DFT results

dissociation of adsorbed CH2CH into CH2C* and H* on Al-terminated RuAl(100)
functional: rev-vdW-DF2
remark: not checked against measurements
ΔE of reaction with adsorbates at infinite separation: 0.71 eV

low quartz (SiO2), interstitial copper (Cu(i)), charge +2, spin 1/2, about C1 symmetry, nucleus: O with 2 Si at 1.65 to 1.67 Å and 1 Cu at 2.23 Å, 2.23 Å from the atom with the most spin
functional: DD-PBE0 on HSE06 geometries
¹⁷O hyperfine coupling (A_xx + A_yy + A_zz)/3: -20.6 MHz
electron–nuclear dipolar coupling constant T for ¹⁷O (A∥ = A_iso + 2T): -5.49 MHz
net spin within the atom's Voronoi cell: 0.025 electrons

diamond cubic Si (Fd-3m), Sb on Si's site next to interstitial C, charge 0, spin 1/2, about Cs symmetry, nucleus: Si with 4 Si at 2.34 to 2.36 Å, 5.69 Å from the atom with the most spin, mean of 2 alike
functional: PBEsol on HSE06 geometries
remark: the isotropic part lacks core polarization
isotropic hyperfine constant a(²⁹Si): -11.2 MHz
anisotropic HF interaction constant b for ²⁹Si (defined by A∥ = a + 2b): -0.84 MHz

F-loss channel giving CF3C(CF2)CH2⁻ in DEA to gaseous (CF3)2C=CH2, parent molecule: hexafluoroisobutene
functional: CCSD(T)//ωB97X-D3(BJ)
remark: not checked against measurements
reaction threshold energy from thermochemistry at 0 K: 3.66 eV

amorphous WO3 surface bearing 4.1 OH groups per square nanometer, a model of the native oxide on W metal, reaction O-H* + SiMe3(NMe2) → O-SiMe3* + HNMe2 (SiMe3(NMe2) = (dimethylamino)trimethylsilane), supercell area 1.46 nm², p_gas = 10 Pa
functional: transition-state theory on ωB97M-V//r2SCAN+rVV10
remark: r2SCAN+rVV10 missed its lab check on sticking probabilities; a higher saddle may lie on the way; a lower path may exist; no saddle was found; one patch of a glass that a learned potential made; with estimated vibrations
lg(r_net / s⁻¹) per site, competing pathways excluded, T = 150 °C: 4.4
lg(r_net / s⁻¹) per site, competing pathways excluded, T = 250 °C: 4.3
lg(r_net / s⁻¹) per site, competing pathways excluded, T = 350 °C: 4.2
lg(r_net / s⁻¹) per site, competing pathways excluded, T = 450 °C: 3.9

gaseous Hf(SiMe3)(OMe)3, name: trimethoxo(trimethylsilyl)hafnium
functional: r2SCAN-D4//ωB97X-D3(BJ)
remark: not checked against measurements; the ion is at best metastable
vertical detachment energy of the anion: 0.76 eV

bare TiN(100), C atom (in C2H6N; bonded to 3 H and N; one of 2 alike) of the adsorbed product of the step SiMe3(NMe2) → SiMe3* + NMe2*, coverage 0.86 per nm²
functional: r2SCAN ΔSCF on r2SCAN+rVV10 geometries
remark: not checked against measurements; the product may have lower forms; the hole is probably overscreened in this small cell
C 1s core-electron binding energy shift (ΔCEBE) from C with 3 H and one N as bonded neighbours in an isolated DMATMS molecule, adsorbate-free work function added: -2.19 eV
electronic relaxation component of the C 1s core-electron binding energy (CEBE) shift from C coordinated by 3 H and one N in gas-phase N,N-dimethyltrimethylsilylamine, corrected by adding the adsorbate-free substrate's work function: -2.14 eV

polar orthorhombic (Pca21) Hf0.5Zr0.5O2 with Ce on 6.25% of the cation sites, stress-free, one quasi-random Hf15Zr15Ce2O64 cell, lowest unconstrained path found for polarization reversal in 32 formula units
functional: r2SCAN+rVV10
average volume per cation in the transition-state structure: 34.00 Å^3
computed band gap E_g (at the transition state): 2.56 eV

OH-substituted 1T-SnSe2 single layer, OH on the Se sublattice, free-standing
functional: rev-vdW-DF2
remark: a shallow level, mostly set by the cell's size; depends on the cell's size; such values missed their lab check
(1+/0) CTL above the VBM: 0.38 eV
(1+/0) CTL below the CBM: 0.33 eV
vacuum-referenced (+1/0) charge transition level: -5.79 eV

sapphire (Al2O3), pair made of an oxygen vacancy and an oxygen vacancy (V(O)–V(O)), charge -2, atom: O with 3 Al at 1.79 to 1.85 Å, 2.5 Å from the defect
functional: r2SCAN ΔSCF
remark: such values missed their lab check
O 1s binding energy shift with respect to the pristine bulk: -1.50 eV
O 1s BE shift due to initial-state effects, relative to the perfect lattice: -1.41 eV
final-state relaxation contribution to the O 1s BE shift from the perfect-lattice value: -0.09 eV

first intermediate in the aqueous cleavage of the Si-N bond of SiF2-NH in the ring SiF2NH(SiH2NH)2 (a cluster model of silicon nitride) by water, 3 further explicit waters, in pure water, associative path; at this point: adduct
functional: B3LYP-D4/C-PCM
distance between the central Si and the leaving N: 1.725 Å
internuclear separation R(Si–O) of the new bond: 1.954 Å
new bond–leaving group bond angle: 86 deg

the reaction Ru(EtCp)* + O* → Ru(cyclo[C(CH2CH2)CHCHCHCH])* + OH* on Ru(10-11)
functional: RPBE//rev-vdW-DF2
remark: this method puts whole depositions too far uphill
ΔE of reaction with adsorbates at infinite separation: 0.71 eV

gaseous LaCp3⁺, doublet, cation of: tris(cyclopentadienyl)lanthanum
functional: ωB97X-D3(BJ)
charge on the La atom from Hirshfeld population analysis (HPA): 0.65 e
least positive Hirshfeld charge on one cyclopentadienyl ligand: -0.01 e
most positive Hirshfeld charge on one cyclopentadienyl ligand: 0.37 e
Hirshfeld spin density on La: 0.00
lowest Hirshfeld spin population on one cyclopentadienyl ligand: 0.11
highest Hirshfeld spin population on one cyclopentadienyl ligand: 0.77

O⁻ production by DEA to gas-phase SiOClBr with SiClBr as the neutral fragment
functional: CCSD(T)//ωB97X-D3(BJ)
remark: not checked against measurements
reaction threshold energy from thermochemistry at 0 K: 4.07 eV

Y,Ce-codoped polar orthorhombic (Pca2_1) HfO2 with Y on 12.5% and Ce on 6.25% of the cation sites and compensating vacancies on 3.12% of the O sites, cell and ions relaxed to zero stress, single Hf26Y4Ce2O62 SQS cell, single-domain state, 1 along the long axis, 3 along P measured from the fluorite phase
functional: r2SCAN+rVV10
remark: not checked against measurements; the polar phase is strongly distorted
d33: -0.9 pm/V
d31: 1.0 pm/V
d32: -1.7 pm/V
d15: 3.5 pm/V
d24: 7.8 pm/V
d33,f with in-plane substrate clamping, along c: -1.24 pm/V

β-Ga2O3 (C2/m), As on O's site, threefold (two tetrahedral Ga neighbors) O site, charge -1, As relaxed off the site
functional: DFT-PBEsol
on-site force constant of As along the softest direction: 11.8 eV/Å²
intermediate principal on-site spring constant k_mid of arsenic: 17.6 eV/Å²
on-site force constant of As along the stiffest direction: 24.3 eV/Å²

hydroxylated m-ZrO2(-111), bridging OH coverage 4.5 nm⁻², MoO2Cl2 adsorbed on a full inhibitor layer of ethanol (bound by EtOH + OH* → C2H5O* + H2O; 4.5 per nm²), simulation cell cross-section 1.33 nm²
functional: r2SCAN+rVV10
remark: not checked against measurements; includes a rearrangement of the surface
non-dissociative adsorption energy (negative if bound): -1.98 eV

gaseous IrF4, name: iridium tetrafluoride
functional: binary-encounter-Bethe (BEB) theory on Hartree-Fock orbitals with an ωB97M-V threshold
remark: not checked against measurements; Hartree-Fock's electronic state may differ from DFT's
total EI cross section (200 eV): 6.99 Å²
total EI cross section (500 eV): 4.73 Å²
total EI cross section (1000 eV): 3.04 Å²

otherwise H-passivated 4H-SiC(11-20), reaction H(g) + NH2* → NH* + H2(g) (abstraction by a radical) at a surface Si atom, H adsorbed on a neighbouring C atom, 1.07 nm² slab cell
functional: rev-vdW-DF2//r2SCAN+rVV10
remark: not checked against measurements
adsorption energy before reaction (negative if bound): -0.12 eV
overall reaction energy, from separated reactants to separated products: 0.03 eV
reaction energy excluding product desorption (separated reactants to adsorbed products): -0.03 eV
E_des of the gaseous product: 0.06 eV

zinc-blende InSb (F-43m), molybdenum atom occupying an indium lattice site (Mo(In))
functional: r2SCAN+rVV10 with HSE06 band edges
remark: a further charge may be stable; this method missed its lab check
most positive stable charge state: 1 e
lowest value of q among the stable charge states: 0.00 e

half-way point of a 1/3[1-100] shear on the (0001) plane of a random hcp Ru0.75Re0.25 alloy, neglecting segregation
functional: RPBE on r2SCAN geometries
remark: not checked against measurements
generalised stacking fault energy: 892 mJ/m²

gas-phase reaction Pt(acnac)2 → Pt(acnac) + acnac, acnac: 4-methylamino-3-penten-2-onato
functional: ωB97M(2)//PBE0-D3(BJ)
remark: not checked against measurements
reaction enthalpy for bond cleavage at 298 K: 496.8 kJ mol⁻¹

Pt5P2 (C2/c), r2SCAN-optimized geometry with lattice parameters b < c < a
functional: LAK
constant-mean-free-path ρλ (harmonic mean over the three principal axes): 17.9 ×10⁻¹⁶ Ω m²

β-Si3N4(0001) with 6.0 OH and 6.0 NH per nm², band of the N-H stretch of hydrogen-bonded NH bonded to two Si (9 modes per cell), 1.5 nm² cell
functional: DFT-PBEsol
remark: such values missed their lab check in r2SCAN+rVV10
intensity-weighted band centre (harmonic): 3213 cm^-1

thiophene adsorbed on bare W(110), coverage 0.88 per nm², intact
functional: rev-vdW-DF2
remark: the same calculation in r2SCAN+rVV10 missed its lab check; at best metastable, as a reacted form is lower in r2SCAN+rVV10
E_ads (negative for stable adsorption): -2.76 eV

freestanding Hf0.5Zr0.5O2 membrane with (011) faces and 8 cation layers, derived from the polar oIII polymorph (Pca2_1), P ∥ c, alternating Hf/Zr planes, 1×2 cell, 3 adsorbed F⁻ (+ face) and 3 O → F (− face) per 75 Å²
functional: r2SCAN+rVV10
remark: not checked against measurements
mean bond length of F bound to 1 cation (at the polarization's negative face): 1.92 Å
mean Bader charge of F bound to 1 cation (at the polarization's negative face): -0.70 e
mean bond distance from F to its 2 nearest-neighbor cations at the surface the polarization points away from: 2.19 Å
mean Bader charge q_B of fluorine with 2 cation neighbours at the negatively polarised face: -0.77 e
mean bond distance from O to its 2 nearest-neighbor cations at the surface the polarization points away from: 2.02 Å
mean Bader charge q_B of oxygen with 2 cation neighbours at the negatively polarised face: -1.31 e

one argon atom on suspended defect-free monolayer 1H-MoSe2
functional: transition-state theory on RPBE-D3(0) on r2SCAN+rVV10 geometries
remark: not checked against measurements; rough, by a factor of ten or more; no tunnelling
log10 of the crossing frequency in s⁻¹ through a single pore from the gas at 1 bar, 25 °C: -184.5
log10 of the crossing frequency in s⁻¹ through a single pore from the gas at 1 bar, 400 °C: -78.6

wurtzite GaN, copper atom occupying a gallium lattice site (Cu(Ga)), overall spin moment 2 μB when the defect charge is 0, 1 μB when it is -1
functional: HISS
configuration-coordinate difference ΔQ between the q = 0 and q = -1 equilibrium geometries: 2.49 amu^½ Å
max. atomic displacement, 0/-1: 0.25 Å

clean Ge(001)-(2×1), reaction Si (second layer) + Ge (top layer) → Si (top layer) + Ge (second layer) (direct exchange between the top two layers; the two bonded atoms swap places directly, with no adatom or vacancy to help), periodic surface cell, 2.56 nm²
functional: rev-vdW-DF2//r2SCAN+rVV10
remark: not checked against measurements
reaction energy: 0.33 eV
reaction energy to the product, at the best site found: 0.19 eV

gas-phase reaction ZnCl(NEt2) → ZnCl + NEt2
functional: PBE0-D3(BJ)
remark: not checked against measurements
reaction enthalpy for bond cleavage at 298 K: 273.3 kJ mol⁻¹
molar reaction entropy Δ_rS_m at 298 K and 1 bar: 169 J/(mol K)

aqueous [Al(C2H3O3)(H2O)4]²⁺, octahedral, singlet, ligand bound by 1 alcohol OH and 1 carboxyl O, protonated at coordinated alcohol O; ligand, in any protonation state: glycolate
functional: ωB97M-V/SMD//B3LYP-D4 with no outer waters
highest occupied molecular orbital (HOMO) energy: -10.762 eV
LUMO eigenvalue (state may have diffuse character): 0.295 eV
implicit-solvent free energy of solvation: -1078.5 kJ mol⁻¹
μ (center-of-mass origin): 22.99 D

NiSi (Pnma), free-standing (001) slab, 0.84 nm thick,, [100] transport at 300 K, 12 atomic layers, two Si-terminated surfaces with an as-cut outer Si–Ni interlayer distance of 0.59 Å
functional: RPBE on rescaled r2SCAN geometries
remark: not checked against measurements; a slightly lower magnetic state may exist
G_ball/W (ΔE_F = -0.2 eV): 4.59 G₀/nm
G_ball/W (ΔE_F = -0.1 eV): 4.75 G₀/nm
G_ball/W (ΔE_F = +0.1 eV): 5.74 G₀/nm
G_ball/W (ΔE_F = +0.2 eV): 6.46 G₀/nm